At the r²SCAN+rVV10 level, the reaction NH3(g) → NH2* + H* (dissociative adsorption; NH2 goes to the Ga atom and H to the N atom) at two bonded surface atoms (bare Ga and bare N) on clean (101̄0) face of GaN in which one indium atom occupies the nearest like surface site sharing no bond with the reaction site (1.32 nm² cell) shows a formed N-Ga bond length in the final state (FS) of 1.99 angstrom and a formed H-N bond length in the final state (FS) of 1.02 angstrom. According to r²SCAN+rVV10, the reaction N2H4(g) → N2H3* + H* (dissociative adsorption; N2H3 goes to the Ga adatom and H to the N rest atom) at an adatom and the nearest rest atom (bare Ga and bare N) on clean GaN(0001̄)-(2×2) surface with Ga adatoms (1.05 nm² cell) has a formed N-Ga bond length in the final state (FS) of 1.85 angstrom and a formed H-N bond length in the final state (FS) of 1.02 angstrom.